Q: What does vdW-DF-cx give for monoclinic TaNbO5 [Pm, No. 6] (remark: doubtful)?
A: The electron band mass is 0.51 m0.

Task: estimate the PBEsol result for a 2D slab of InGaSe2 (in-plane ε_xx = ε_yy = +1.5%).
Answer: electron band mass 0.16 m0

Q: What does PBEsol give for 15R-ZnS [R3m, No. 160]?
A: The electron band mass is 0.17 m0.
Measurements on ZnS (hexagonal (C6v)) find an electron mass of 0.28 m_e (single crystal).

Q: What does PBE give for orthorhombic Li2CoCl4 [Cmmm, No. 65] (-3% equibiaxial strain in (001)) (remark: doubtful)?
A: The electron band mass is 7.46 m0.

Task: estimate the GLLB-SC result for tetragonal MgCd2ZnS4 [I-4, No. 82].
Answer: electron band mass 0.23 m0

Task: estimate the PBEsol result for monoclinic In3AlO6 [Cm, No. 8].
Answer: electron band mass 0.21 m0

Task: estimate the PBEsol result for tetragonal Hf3ZrO8 [I-42m, No. 121] (+2% strain along [001], no Poisson relaxation).
Answer: electron band mass 0.86 m0

Task: estimate the PBE+D4 result for Al3P2As [I-4m2] (remark: doubtful).
Answer: electron band mass 0.33 m0